Simulation summary

A pair made of the H interstitial and substitutional N on the O site in baddeleyite-type hafnium(IV) oxide (3-fold Hf-coordinated O site, mean distance 2.08 Å, total magnetic moment 1 μB for q = +3 and 0 μB for q = +2, metastable configuration for q = +2) was studied in HISS (remark: one charge is never the lowest (negative U); it has rearranged away from the named sites; the pair isn't bound at some charges; the host also self-traps holes; such values missed their lab check), where its vertical optical emission energy, defect to valence band, charge +2 before capture equals 0.81 eV and its vertical absorption energy for exciting a valence band electron to the defect at charge +3 equals 3.96 eV.
A pair made of substitutional Pt and substitutional Ga in elemental silicon (Si) (μ_tot(q = 0) = 1 μB, μ_tot(q = -1) = 0 μB) was studied in hybrid DFT (HSE06) (remark: the spin is unsure; such energies were too low in their lab check), where its Eem for electron capture at q = 0 (vertical, if radiative) equals 0.21 eV, its E_opt (vertical), electron photoionization to the conduction band from charge -1 equals 0.57 eV, its vertical optical emission energy, defect to valence band, charge -1 before capture equals 0.57 eV and its vertical absorption energy for exciting a valence band electron to the defect at charge 0 equals 0.93 eV.
Within DD-r²SCAN, Mg on Si's site next to interstitial H in alpha-quartz SiO2 (P3221) (net spin 1 μB at charge 0 and 0 μB at charge -1) (remark: such values missed their lab check) is found to have an Eem for electron capture at q = 0 (vertical, if radiative) of 5.02 eV, an E_opt (vertical), electron photoionization to the conduction band from charge -1 of 8.56 eV, a vertical optical emission energy, defect to valence band, charge -1 before capture of 2.02 eV and a vertical absorption energy for exciting a valence band electron to the defect at charge 0 of 5.56 eV.
Substitutional Hg on the Zr site in monoclinic zirconium(IV) oxide (#14) (μ_tot(q = -3) = 1 μB, μ_tot(q = -4) = 0 μB) was studied in DD-r²SCAN (remark: one charge is never the lowest (negative U); it has rearranged away from the named sites; the host also self-traps holes; such values missed their lab check), where its vertical optical emission energy, defect to valence band, charge -4 before capture equals 2.77 eV and its vertical absorption energy for exciting a valence band electron to the defect at charge -3 equals 5.70 eV.